Task: estimate the GFN1-xTB (tight binding) result for wurtzite SiGe.
Answer: harmonic mean of the directional hole effective masses 0.268 m₀

Q: What does DFT (PBEsol) give for K2PtBr4 [P4/mmm] (+2% biaxial strain in the (001) plane, other dimensions held) (remark: doubtful)?
A: The harmonic mean of the directional hole effective masses is 3.656 m₀.

Q: What does SCAN give for NaNCO [R3m] (at 5 GPa)?
A: The harmonic mean of the directional hole effective masses is 1.953 m₀.

Task: estimate the DFT-LDA result for C1 Li2 N2 [I4/mmm, #139].
Answer: harmonic mean of the directional hole effective masses 1.046 m₀

Task: estimate the LDA (VWN) result for alpha-alane (AlH3) (at a pressure of 15 GPa).
Answer: harmonic mean of the directional hole effective masses 0.630 m₀

Q: What does DFT-LDA give for As1 Li2 Na1 [Fm-3m, #225]?
A: The harmonic mean of the directional hole effective masses is 0.273 m₀, the shear modulus (VRH average) is 30.05 GPa, the Young's modulus (Voigt–Reuss–Hill average) is 72.00 GPa, the elastic stiffness constant C11 is 69.83 GPa and the elastic stiffness constant C12 is 24.67 GPa.

Q: What does GLLB-SC give for Mg1 O3 Zn2 [I-4m2, #119] (+1.5% uniaxial strain parallel to [001])?
A: The harmonic mean of the directional hole effective masses is 0.810 m₀.

Task: estimate the GLLB-SC result for wurtzite MgSe (ε_biax = +1% in the (0001) plane).
Answer: harmonic mean of the directional hole effective masses 0.599 m₀

When CuI (F-43m) is measured, the hole mass is 1.4 m_e (γ), the C11 is 45.1 GPa (sphalerite) and the C12 is 30.7 GPa (sphalerite).
Task: estimate the DFT (PBEsol) result for gamma-CuI [F-43m].
Answer: harmonic mean of the directional hole effective masses 0.365 m₀, shear modulus (VRH average) 16.66 GPa, Young's modulus (Voigt–Reuss–Hill average) 45.03 GPa, elastic stiffness constant C11 63.39 GPa and elastic stiffness constant C12 44.08 GPa

Task: estimate the DFT (PBEsol) result for AlB2N2P [I-4m2] (-3.6% uniaxial strain along [100]).
Answer: harmonic mean of the directional hole effective masses 0.315 m₀, strain energy per atom 17.18 meV per atom and σ_uniaxial (tensile > 0) -16.76 GPa

Task: estimate the DFT (PBEsol) result for Ag1 Br4 K3 [Pm-3m, #221] (remark: doubtful).
Answer: harmonic mean of the directional hole effective masses 0.843 m₀

Q: What does DFT (PBE) give for tetragonal ZrO2 (+3% strain along the [110] axis, no transverse cell relaxation) (remark: doubtful)?
A: The harmonic mean of the directional hole effective masses is 1.418 m₀.

Q: What does TASK give for Al3 P2 Sb1 [I-4m2, #119] (constrained to the Ga3P2Sb lattice) (remark: doubtful)?
A: The harmonic mean of the directional hole effective masses is 0.372 m₀.

Task: estimate the DFT (PBEsol) result for Al1 As1 (under biaxial strain of -2.4% in the (110) plane, other dimensions fixed).
Answer: harmonic mean of the directional hole effective masses 0.249 m₀, strain energy per atom 15.11 meV per atom and average in-plane stress (σxx + σyy)/2 (tensile > 0) -4.599 GPa

Q: What does LAK give for hexagonal La2O2S [P-3m1, #164] (ε_biax = +0.8% in the (0001) plane)?
A: The harmonic mean of the directional hole effective masses is 1.860 m₀, the strain energy per atom is 1.254 meV per atom and the average in-plane stress (σxx + σyy)/2 (tensile > 0) is 1.329 GPa.

Q: What does r2SCAN meta-GGA give for Ge1 Si3 [P3m1, #156] (ε_biax = +0.8% in the (0001) plane)?
A: The harmonic mean of the directional hole effective masses is 0.209 m₀, the strain energy per atom is 1.807 meV per atom and the average in-plane stress (σxx + σyy)/2 (tensile > 0) is 1.797 GPa.